Computed values

Formula; Symmetry; System; Functional; Remark; Result
perovskite-type SrTiO₃/SrHfO₃ superlattice with (111) interfaces; -; layers alternately 1 and 3 cation planes thick, unstressed cell, SG P21/c; r²SCAN+rVV10; not checked against measurements; "mean bond length of Sr 2.707 Å; shortest bond of Sr 2.523 Å; effective coordination number of Sr 9; largest displacement of Sr from its ideal site 0.15 Å; mean bond length of Ti 1.975 Å; shortest bond of Ti 1.962 Å"
TaC; Fm-3m; Al migration by the vacancy mechanism, on C's site, paired with a vacancy of C, rich limits set by the pure elements or spontaneous vacancies, ignoring other compounds; DFT (r2SCAN); "this method missed its lab check; diffusion in real samples may be far faster"; "activation energy of diffusion with equilibrium vacancies (Ta-rich) 2.11 eV; activation energy of diffusion with equilibrium vacancies (C-rich) 2.74 eV"
Sn(NMe2)4 adsorbed on bare CoSi2(111), ending in a Si-Co-Si trilayer; -; coverage 0.91 per nm², reacted: split into SnC6H18N3 (on Co and Si) and C2H6N (on Si), 1 Sn-N bond opened; r²SCAN+rVV10; "not checked against measurements; other products may be lower"; reactive adsorption energy from the gas (negative if exothermic) -4.80 eV
cyclo[CCCHCH(O)CHCH] adsorbed on Ru(10-15); -; -; RPBE//rev-vdW-DF2; the same calculation in rev-vdW-DF2 missed its lab check; formation energy (against H2O(g), CH4(g) and H2(g)) 8.39 eV